Task: estimate the DFT-LDA result for the (0 0 1) face of As1 Cu2 [P4/nmm] (film thickness 5.9 Å).
Answer: work function φ 5.27 eV